Task: estimate the r2SCAN result for a pair made of N substituting for O and Sn substituting for In in bixbyite In2O3 [Ia-3] (C1 geometry, q = 0).
Answer: N-Sn bond distance at the defect site 2.070 Å and net spin magnetic moment 0 μB